DFT results

Q: What does r2SCAN give for C2MoTaV [R3m]?
A: The bulk resistivity × MFP, c direction is 6.943 10⁻¹⁶ Ω m².

Task: estimate the r2SCAN result for InTi2 [I4/mmm].
Answer: bulk resistivity × MFP, c direction 16.80 10⁻¹⁶ Ω m²

Task: estimate the PBE result for hexagonal close-packed zinc metal (+2.4% biaxial strain parallel to (0001), zero out-of-plane strain).
Answer: bulk resistivity × MFP, c direction 7.022 10⁻¹⁶ Ω m²

Q: What does r2SCAN give for C2PSc2 [I4/mmm]?
A: The bulk resistivity × MFP, c direction is 12.66 10⁻¹⁶ Ω m².